Calculated properties

With HSE06 on r2SCAN geometries, we obtain for P42/mnm SnO2 with [Mo_Sn] = 1.1×10²¹ cm⁻³ (4.17% of Sn sites) (without spin-orbit coupling, periodic arrangement of neutral dopant atoms, undoped bulk r2SCAN cell dimensions) (remark: not checked against measurements) a mean energy of the lowest minority-spin Mo d level in the conduction band (above the valence band edge) of 5.13 eV, a bottom of the lowest minority-spin Mo d level in the conduction band (above the valence band edge) of 4.86 eV, a top of the lowest minority-spin Mo d level in the conduction band (above the valence band edge) of 5.34 eV, a filling of the lowest minority-spin Mo d level in the conduction band of 0.0 % and a share on Mo of the lowest minority-spin Mo d level in the conduction band of 65 %. With LAK on r2SCAN geometries, we obtain for ZnO (P63mc) at a doping level of 1.2×10²¹ cm⁻³ (2.78% substitution of Zn by Mo) (without spin-orbit coupling, r2SCAN cell size and shape kept as before doping, periodically spaced neutral dopants, local point group 3m) (remark: not checked against measurements) a mean energy of the lowest minority-spin Mo d level in the conduction band (above the valence band edge) of 3.37 eV, a bottom of the lowest minority-spin Mo d level in the conduction band (above the valence band edge) of 3.34 eV, a top of the lowest minority-spin Mo d level in the conduction band (above the valence band edge) of 3.41 eV, a filling of the lowest minority-spin Mo d level in the conduction band of 0.0 % and a share on Mo of the lowest minority-spin Mo d level in the conduction band of 70 %.